DFT results

Br atom loss from gaseous GaBr2 to form GaBr by ωB97M-V//ωB97X-D3(BJ) (remark: not checked against measurements) → BDE at 0 K 1.43 eV
O atom loss from gaseous NiOF to form NiF by PBE0-D3(BJ)//ωB97X-D3(BJ) (remark: not checked against measurements) → BDE at 0 K 3.98 eV
gas-phase dissociation TiCpBr3 → TiCpBr2 + Br by PBE0-D3(BJ)//ωB97X-D3(BJ) (remark: not checked against measurements) → BDE at 0 K 2.92 eV
cleavage of the ZrF–OH bond in gas-phase ZrF(OH) by PBE0-D3(BJ)//ωB97X-D3(BJ) (remark: not checked against measurements; a ground state's spin is unsure) → BDE at 0 K 5.61 eV
gas-phase dissociation Mo(CO)4(CNMe) → Mo(CO)4 + CNMe, CNMe: methyl isocyanide by PBE0-D3(BJ)//ωB97X-D3(BJ) (remark: not checked against measurements) → BDE at 0 K 1.88 eV
the gas-phase dissociation MnOBr → MnBr + O by r²SCAN-D4//ωB97X-D3(BJ) (remark: not checked against measurements) → BDE at 0 K 4.25 eV
cleavage of the Pt(CO)2(PH3)–CO bond in gas-phase Pt(CO)3(PH3) by r²SCAN-D4//ωB97X-D3(BJ) (remark: not checked against measurements) → BDE at 0 K 0.93 eV
gas-phase dissociation YMeCl2 → YMeCl + Cl by CCSD(T)//ωB97X-D3(BJ) (remark: not checked against measurements) → BDE at 0 K 5.36 eV